Computed values

Sr<sub>3</sub>Ta<sub>2</sub>TiO<sub>9</sub> [P-3m1, no. 164], neutral Ta monovacancy, 30-atom cell / DFT-PBEsol / DOS within ~0.4 eV of E<sub>F</sub> 0.436 states/eV per atom
PtCu<sub>6</sub>Zn [P4/mmm, no. 123], neutral Cu monovacancy (site 2 of 2), 32-atom cell, from the pure elements / r²SCAN+D3(BJ)-ATM+SOC (remark: doubtful: it includes the strain energy of another functional's geometry) / E<sub>form</sub> 1.18 eV
Ti<sub>3</sub>NbGe<sub>8</sub> [C222, no. 21], Hf replacing Nb, 1 in 4 / DFT-r2SCAN / DOS within ~0.4 eV of E<sub>F</sub> 0.304 states/eV per atom
Sc<sub>3</sub>Rh<sub>2</sub>Ag [P4/mmm, no. 123], (110) surface, 4.5 Å film / DFT-PBEsol (remark: doubtful) / DOS within ~0.2 eV of E<sub>F</sub> 0.749 states/eV per atom
rock-salt ZrC [Fm-3m, no. 225], Cd replacing Zr, 1 in 16 / optB88-vdW / DOS within ~0.4 eV of E<sub>F</sub> 0.250 states/eV per atom
InGa<sub>2</sub>AlSb<sub>4</sub> [I-42m, no. 121], neutral Sb monovacancy, 32-atom cell, from the pure elements / DFT-PBEsol / E<sub>form</sub> 2.50 eV
SrIr<sub>2</sub>Ge<sub>2</sub> [I4/mmm, no. 139], Pt replacing Ir, 1 in 10 / optB88-vdW / DOS within ~0.4 eV of E<sub>F</sub> 0.298 states/eV per atom
Nb2Al [I4/mcm], Zn substituting for Al, 1 in 16 / r²SCAN+SOC / DOS within ~0.4 eV of E<sub>F</sub> 0.660 states/eV per atom